Calculated properties

crystal	symmetry	method	states at Fermi level with spin-orbit coupling [per eV per atom]
Y8PtTe4S3	R-3m, #166	r2SCAN+rVV10	0.39